Task: estimate the DFT (LDA) result for Ag substituting for Mg in MgCdZn2Se4 (I-42m) (1 in 5) (remark: doubtful: it includes the strain energy of another functional's geometry).
Answer: substitution energy 3.54 eV

Task: estimate the optB88-vdW result for a neutral interstitial carbon atom in CaRhAl11 (P-1) (vs. pure elements, 26 atoms/cell) (remark: doubtful: it includes the strain energy of another functional's geometry).
Answer: formation energy 0.16 eV

Task: estimate the rev-vdW-DF2 result for Si substituting for C in YAlCO (P63mc) (1 in 8).
Answer: theoretical widest gap near the Fermi level 0.713 eV and theoretical gap between filled and empty levels 0.713 eV

Q: What does r²SCAN+D4 give for a neutral In-on-Ga antisite (site 1 of 2) in In3GaSe4 (P1) (32-atom cell, from the pure elements) (remark: doubtful: it includes the strain energy of another functional's geometry)?
A: The formation energy is -0.07 eV.